DFT results

## K1 O3 (I4/mcm, #140)
PBEsol with spin-orbit coupling in second variation results
remark: hardly tested for such a crystal
PBEsol m_orb at the site with the largest local moment: 0.00 Bohr magnetons

## Al12 Fe7(011̄) slab (P1̄, #2)
DFT-PBEsol results
work function φ: 4.34 eV

## YSb3Te6 (P21/m)
DFT-r2SCAN results
theoretical energy gap: 0.51 eV

## cubic perovskite SrNbO3 (Pm-3m), (211) surface
DFT-r2SCAN results
work function φ: 2.93 eV

## MgHgCd2S4 (I-42m)
AFQMC on the volume (with the RPA's size correction) results
AFQMC atomic volume: 24.33 Å3/atom
AFQMC volume correction: -0.6 %
B_AFQMC: 64 GPa

## Co11 Ge5 Tc4(0001) slab (R3̄m, #166)
DFT-r2SCAN results
surface energy σ: 2.08 J m⁻²

## Bi3 Fe4 Gd1 O12 (Pm, #6)
r2SCAN+U results
theoretical energy gap: 2.28 eV

## Re2C (P63/mmc), (10-13) surface
DFT-r2SCAN results
surface energy σ: 3.96 J m⁻²

## Th2NiP2 (P63/mmc)
DFT-r2SCAN results
atomic volume: 20.9 Å3/atom

## Ca2 Ni1 Si1 (Amm2, #38)
DFT-r2SCAN results
rigidity modulus: 18 GPa
E: 49 GPa

## S8 Zr21(100) slab (I4/m, #87)
DFT-r2SCAN results
surface energy σ: 1.56 J m⁻²

## monoclinic ZnP₂(100) slab
DFT-r2SCAN results
ionisation energy: 4.59 eV

## hexagonal Li₂O₂ (P6₃/mmc, #194)
DFT-HSE06 results
formation enthalpy: -1.43 eV atom⁻¹
experiment: formation enthalpy = -144.8 kcal/mol

## rock-salt SnSe(110) slab
r2SCAN+rVV10 results
surface energy σ: 0.36 J m⁻²

## Al5 Co1 Mn1 (P4/mmm, #123)
DFT-r2SCAN results
atomic volume: 14.7 Å3/atom

## HgCdSeS (Cc)
r2SCAN+rVV10 results
rigidity modulus: 14 GPa
E: 39 GPa

## telluronevskite (Bi₃TeSe₂) (P3̄m1, #164)
rev-vdW-DF2 results
formation enthalpy: -0.25 eV atom⁻¹

## CH₄ (I4̄3m, #217)
r2SCAN+D4 results
net magnetic moment μ: 0.00 μB per atom

## LaRuSn2 (Cmcm)
DFT-r2SCAN results
formation enthalpy: -0.58 eV atom⁻¹

## Cr1 Ni2 S4 (Cm, #8), double counting: fixed, bands: pbesol, kelvin: 600
PBEsol+DMFT at 600 K with a fixed double counting, paramagnetic results
DMFT-calculated electronic gap of the paramagnet: 0.0 eV
max. long-lived local moment mz (DMFT, PM phase): 2.86 Bohr magnetons
max. local √⟨m_z²⟩ (DMFT): 3.16 Bohr magnetons

## Li2AgP (P63/mmc)
DFT-r2SCAN results
crystal density: 4.07 g cm⁻³
E_compound − E_competing phases: 5 meV per atom
cohesion energy: 2.90 eV atom⁻¹
Fermi-level density of states: 0.06 per eV per atom

## Ca1 Te4 Y2 (P2/m, #10)
G0W0@r2SCAN (with r2SCAN's spin-orbit coupling added) results
theoretical lowest direct energy gap at the G0W0 level including spin–orbit interaction: 1.53 eV
theoretical offset of the smallest direct gap above the band gap in G0W0 with SOC: 0.00 eV

## BaLu2O4 (Pnma)
r2SCAN+rVV10 results
B0: 139 GPa

## Y13Co2 (C2/m)
DFT-r2SCAN results
B0: 42 GPa